[HSE06 on r2SCAN geometries] amorphous 2:3:1 indium-gallium-zinc oxide, O vacancy (charge +1; the missing O was bonded to 1 In and 2 Ga; nearest metals In at 1.4 Å, Ga at 2.0 Å, Ga at 2.4 Å, In at 3.3 Å and Zn at 3.5 Å) (remark: not checked against measurements; a learned potential made the glass; this form is never the stable one in HSE06): standard deviation of the whole ESR pattern from In, Ga and H hyperfine splittings = 147.3 mT, standard deviation of the whole ESR pattern from In, Ga and H hyperfine splittings (without the nucleus that adds most) = 54.3 mT, participation ratio of the spin (as a share of a cell of about 170 atoms) = 0.042
[PBEsol on HSE06 geometries] ZnO, Rh_Zn center, charge 0, spin 3/2, about C3v symmetry, nucleus: O with 4 Zn at 1.96 to 1.98 Å, 5.01 Å from the atom with the most spin, mean of 6 alike: isotropic ¹⁷O hyperfine coupling a = -1.90 MHz, axial ¹⁷O hyperfine coupling b (A∥ = a + 2b) = -0.28 MHz, net spin on the atom (in its Voronoi cell) = 0.005 electrons
[r2SCAN+rVV10] clean GaAs(110), etch step SOCl2(g) → Cl (on 1 Ga) + SOCl (on 1 As) (SOCl2 breaking its S-Cl bond), lateral cell size: 1.35 nm² (remark: not checked against measurements; a lower path may exist): activation barrier (from the adsorbed state) = 0.10 eV, transition-state energy (relative to the separated reactants) = -0.53 eV, reverse barrier = 1.18 eV, overall barrier (largest rise from any state to a later one) = 0.10 eV
[PBEsol on HSE06 geometries] wurtzite AlN (space group P63mc), C on N's site next to C on N's site, charge +1, spin 1/2, about Cs symmetry, nucleus: Al with 3 N at 1.86 to 1.91 Å and 1 C at 2.16 Å, 2.16 Å from the atom with the most spin, mean of 2 alike (remark: this charge is never the stable one): quadrupole coupling eQVzz/h of ²⁷Al = 7.68 MHz, net spin on the atom (in its Voronoi cell) = 0.053 electrons
[r2SCAN + T-matrix and Boltzmann transport] cubic In2O3, Mn_In center, site In (C2), q = +1, 3 unpaired electrons, free-carrier scattering off (remark: this method missed its lab check on dopants that give free carriers; the defect's scattering is probably a little low; leaves out scattering by the defect's spin or reorientation): lattice thermal conductivity at 300 K (1e17 defects/cm³) = 13.4 W/(m K), lattice thermal conductivity at 300 K (1e18 defects/cm³) = 13.4 W/(m K), lattice thermal conductivity at 300 K (1e19 defects/cm³) = 13.3 W/(m K), lattice thermal conductivity at 300 K (1e20 defects/cm³) = 12.4 W/(m K), lattice thermal conductivity at 300 K (1e21 defects/cm³) = 8.96 W/(m K)
[ωB97M-V//r2SCAN+rVV10] AlMe2(OiPr) adsorbed on fluorinated anatase TiO2(101), with 5.2 terminal F and 5.2 bridging F per nm², non-dissociative adsorption, θ = 0.86 nm⁻² (remark: not checked against measurements; counts from the monomer, though the vapour can be largely dimers): adsorption energy (negative if bound) = -1.60 eV
[r2SCAN] amorphous 3:1:2 indium-gallium-zinc oxide, O atom (bonded to 4 In; 2.75 Å from the defect) at an O vacancy with one H 3.3 Å away (charge -1; as H on metal; the missing O was bonded to 3 In and 1 Zn; the metals nearest to the vacant site are In at 1.7 Å, In at 2.1 Å, In at 2.5 Å, In at 2.7 Å and Zn at 3.7 Å) (remark: such values missed their lab check; a learned potential made the glass; it may ionize in a larger cell; metals trap two of the electrons, and in HSE06 such forms are almost never as stable as charge +1): quadrupole coupling C_Q of ¹⁷O = 2.72 MHz, field-gradient asymmetry η = 0.62
[rev-vdW-DF2//r2SCAN+rVV10] MoO2Cl2 on GaN(0001) with one in four top Ga atoms left bare and the other three H-capped, coverage 0.95 per nm², reacted: MoO2HCl2 (with H from the surface, on Ga and H) (remark: not checked against measurements; the slab has an unscreened polarization field; other products may be lower): reactive adsorption energy from the gas (negative if exothermic) = -1.32 eV
[r2SCAN] amorphous In-Ga oxide (In:Ga = 1:5), O atom (bonded to 1 In and 3 Ga at 1.86 to 2.39 Å), defect-free, quenched sample 4 (remark: such values missed their lab check; a learned potential made the glass): quadrupole coupling C_Q of ¹⁷O = 3.68 MHz, field-gradient asymmetry η = 0.73
[HSE06] zinc-blende SiGe, Ag_Si center, ordered alloy, total magnetic moment 2 μB for q = +1 and 1 μB for q = 0 (remark: the spin is unsure; from an extrapolated curve; such barriers missed their lab check, and real ones can be far lower): classical capture barrier from the configuration-coordinate curves (hole capture at charge 0) = 0.08 eV
[rev-vdW-DF2] the reaction H2O* → OH* + H* on Mo(110) precovered with 1.1 PhMe per nm², 1.75 nm² cell: O-H distance in the transition state (breaking bond) = 1.19 Å, magnitude of the transition state's imaginary frequency (rigid slab) = 1153 cm-1, net Bader charge on the adsorbate in the transition state = -0.39 e, zero-point correction to the forward barrier = -0.18 eV
[harmonic transition-state theory on rev-vdW-DF2] reaction Al(CH3)2Cl* → Al(CH3)Cl* + CH3* on Al-terminated γ-TiAl(110) precovered with 7.3 Br per nm², periodic surface cell of 1.37 square nanometres (remark: this method missed its lab check on clean surfaces' barriers; the layer has a lower arrangement that the search missed; the barrier may be too high, as the path starts above the reactants' lowest state; the surface itself rearranges; may include a further rebuilding of the surface; any barrier to entering the layer is left out; may be too fast, as any rise to the separated fragments isn't counted): log10 of the reaction probability per collision from the gas (300 °C, if the layer doesn't block it) = -3.8
[PBEsol] Co (space group Fm-3m, cubic), (100) slab, unreconstructed surface (remark: not checked against measurements): work function = 4.79 eV; vs lab value: Co (fcc, Fm-3m): work function 5 eV
[PW6B95-D3(BJ)//ωB97X-D3(BJ)] intermediate of the gas-phase oxidative addition Rh(EtCp) + SiH2Cl2 → RhH(SiHCl2)(EtCp), triplet state, old and new bonds both present (remark: not checked against measurements): enthalpy at 298 K relative to the separated reactants = -131.4 kJ/mol
[detailed balance with unit sticking on RPBE//rev-vdW-DF2] adsorbed CH2CCHNCH2 on θ-CuAl2(101) with mixed Al/Cu termination (remark: the same calculation in rev-vdW-DF2 missed its lab check on binding energies): log10 of the desorption rate constant in s⁻¹ (200 °C) = 4.8, log10 of the desorption rate constant in s⁻¹ (300 °C) = 7.4, log10 of the desorption rate constant in s⁻¹ (400 °C) = 9.2
[PBEsol ΔSCF on r2SCAN+rVV10 geometries] α-cristobalite SiO2(101) with 2.4 OSiMe3 and 2.4 OH per nm², O atom (in a molecule with no bond to the surface; bonded to C; accepting an H bond from O) of intact adsorbed tBuCOOH, coverage 0.61 per nm² (remark: its lab check passed, but had no case like this; one of several forms of this termination; at best metastable, as a reacted form is lower): core-level O 1s binding energy (from the vacuum level of the adsorbate-free surface, calibrated to one measured line) = 536.96 eV, core-level O 1s binding-energy shift (relative to the substrate's own line) = -0.26 eV
[r2SCAN+rVV10] hydroxyl-terminated α-Al2O3(0001) at a bridging OH coverage of 15.3 nm⁻², C atom (in C12H29N3Ta; bonded to N and 3 C) of the adsorbed product of the step O-H* + Ta(NtBu)(NEt2)3 → O-Ta(NtBu)(NEt2)2* + HNEt2, surface coverage 0.73 nm⁻² (remark: the product may have lower forms): bond length C-N = 1.45 Å, bond length C-C = 1.54 Å, height above the adsorbate-free surface's top heavy atom = 3.5 Å
[PBE0-D3(BJ)//ωB97X-D3(BJ)] product complex of the gas-phase ligand exchange BH(CH3)2 + BH3 → BH2CH3 + BH2CH3, spin singlet (remark: not checked against measurements): enthalpy at 298 K relative to the separated reactants = -155.1 kJ/mol
[HSE06] a-Hf0.5Zr0.5O2/a-SiO2 stack, Si atom (bonded to 4 O at 1.57 to 1.73 Å; 2.1 Å from the defect's centre; 1.6 Å into the amorphous SiO2 from the interface) at an O vacancy (charge +2; 3.1 Å into the amorphous SiO2 from the interface) in a stack (remark: one small model of the interface; includes a wider rearrangement of the stack): intrinsic-atomic-orbital (IAO) charge of Si (ground state) = 1.79 e
[r2SCAN] InP (space group F-43m, cubic), periodically ordered alloy containing 1 Si_P per 8 P lattice sites, neutral In8P7Si supercell, space group F-43m, uniaxial tension along [111], all other stress components relaxed: strain energy (at 15% tensile strain) = 151.6 meV/atom, strain energy (at 17.5% tensile strain) = 198.2 meV/atom, strain energy (at 18.8% tensile strain) = 221.5 meV/atom, strain energy (at 20% tensile strain) = 243.2 meV/atom
[r2SCAN+rVV10] bare Rh(111) surface, Al atom (bonded to N, and to 3 Rh of the surface) of intact adsorbed AlH3(NMe3), surface coverage 1.01 nm⁻² (remark: partly dissociated, with a bond stretched by over 18%): bond length Al-N = 1.98 Å, bond length Al-Rh (to the surface) = 2.35 Å, height above the adsorbate-free surface's top heavy atom = 1.8 Å
[binary-encounter-Bethe (BEB) theory on G0W0 levels//ωB97X-D3(BJ)] gaseous ZrMeF3, name: trifluoro(methyl)zirconium (remark: not checked against measurements): peak total electron-impact ionization cross section = 10.5 Å², electron energy at the peak of the ionization cross section = 96 eV
[r2SCAN on HSE06 geometries] m-HfO2, In_Hf-Zr_Hf complex, charge +1, spin 1, about C1 symmetry, nucleus: O with 2 Hf at 2.07 to 2.10 Å and 1 In at 2.08 Å, 2.77 Å from the atom with the most spin (remark: in a test radical the isotropic part was over 25% off the all-electron value): isotropic ¹⁷O hyperfine coupling a = -8.84 MHz, axial ¹⁷O hyperfine coupling b (A∥ = a + 2b) = 4.22 MHz
[HSE06 on r2SCAN geometries] amorphous In-Ga-Zn oxide (In:Ga:Zn = 1:1:4), O atom (bonded to 1 In and 2 Zn; to 2 In and 2 Zn without the defect; 2.76 Å from the defect) at interstitial H (charge +1; as a hydroxyl; nearest metals Zn at 2.4 Å, In at 2.5 Å, Zn at 2.5 Å, In at 2.6 Å and Zn at 2.7 Å) (remark: such values missed their lab check; a learned potential made the glass; includes a lasting rearrangement of the glass): quadrupole coupling C_Q of ¹⁷O = 2.68 MHz
[transition-state theory on r2SCAN+rVV10] single tin adatom at a close-packed step of Ag(100) (remark: this method missed its lab check on barriers): rate per path of hopping along the step's foot (25 °C) = 7.7e+06 s⁻¹, rate per path of hopping along the step's foot (100 °C) = 9.6e+07 s⁻¹, rate per path of hopping along the step's foot (250 °C) = 1.7e+09 s⁻¹, rate per path of hopping along the step's foot (400 °C) = 8.4e+09 s⁻¹
[HSE06 ΔSCF on r2SCAN+rVV10 geometries] La2O3(0001) (hexagonal phase, clean surface), Si atom (in Cl4Si2; bonded to 2 Cl and Si, and to O of the surface; one of 2 alike) of reacted Si2Cl6 (split into Cl4Si2 (on La and O) and 2 × Cl (on La)), surface coverage 0.83 nm⁻² (remark: its lab check passed, but had no case like this; other products may be lower; a little less sure, as it converged slowly): core-level Si 2p3/2 binding energy (from the vacuum level of the adsorbate-free surface, calibrated to one measured line) = 106.85 eV
[transition-state theory on HSE06-D3(BJ) on r2SCAN+rVV10 geometries] one O atom on free-standing graphene with a single C vacancy whose 3 rim atoms are replaced by N (remark: not checked against measurements; bonds of the sheet break open; rough, by a factor of ten or more; no tunnelling): log10 of the rate of crossing the barrier through the sheet in s⁻¹ (from where it lands, 25 °C) = -29.8, log10 of the rate of crossing the barrier through the sheet in s⁻¹ (from where it lands, 400 °C) = -6.2
[r2SCAN] amorphous Ga-Zn oxide (Ga:Zn = 1:1), 90 O atoms, defect-free, quenched sample 7 (remark: such values missed their lab check; a learned potential made the glass): mean size of the quadrupole coupling C_Q of ¹⁷O (over all) = 4.07 MHz, mean size of the quadrupole coupling C_Q of ¹⁷O (over the 60 bonded to 3 metals) = 4.77 MHz, mean size of the quadrupole coupling C_Q of ¹⁷O (over the 30 bonded to 4 metals) = 2.68 MHz
[rev-vdW-DF2//r2SCAN+rVV10] hydroxylated m-ZrO2(001), bridging OH 7.5 nm⁻², etch step *Zr + *OH + HF(g) + HF(g) → *Zr-F + HF(g) + H2O(g) (HF turning OH into H2O, with a second HF as the proton's relay), lateral cell size: 1.07 nm² (remark: not checked against measurements; a better way to the gas may need less): desorption energy of both gaseous products = 1.77 eV
[RPBE//r2SCAN+rVV10] bare In0.5Ga0.5As(110), etch step *AsH + HBr(g) → Br (on 1 In) + *AsH-H (HBr splitting its H-Br bond; once the site has reacted with 1 HBr), 1.46 nm² cell (remark: not checked against measurements; the alloy is an ordered stand-in): adsorption energy before reaction (negative if bound) = -0.14 eV, reaction energy (from the separated reactants to the product) = 0.07 eV
[PBE0-D3(BJ) on r2SCAN+rVV10 geometries] Ta2O5 (amorphous), reaction Ta-O + HBr → Ta-Br + H-O of one molecule with one Ta-O bond, attack on the Ta of an TaO5 unit at one 2.01 Å bond chosen for a low saddle point, leaving O shared by 3 Ta at 100° and 141° to that bond (remark: the same calculation in r2SCAN+rVV10 missed its lab check on reaction energies; a learned potential made the glass; the search is unsure in glasses with a metal; the attacked bond doesn't fully break): reaction energy (from the free gas and the empty glass, negative if favourable) = 0.37 eV
[harmonic transition-state theory on r2SCAN+rVV10//rev-vdW-DF2] reaction Ru(Me-amd)2(CO)2* → Ru(Me-amd)2(CO)* + CO* on Al-terminated RuAl(100) precovered with 22.3 Ru per nm², 1.61 nm² cell, Me-amd: N,N'-dimethylacetamidinate (remark: the same calculation in rev-vdW-DF2 missed its lab check on clean surfaces' barriers; may include the slab's own magnetism; the program warned about an electronic state; the search may have missed a lower arrangement of the layer; may be too fast, as any rise to the separated fragments isn't counted): log10 of the reaction probability per collision from the gas (300 °C) = 0.0